DFT results

| Compound | Symmetry | Method | Atomic volume [A^3/atom] |
|---|---|---|---|
| Cr<sub>4</sub>VSiC | No. 36 | PBE | 11.0 |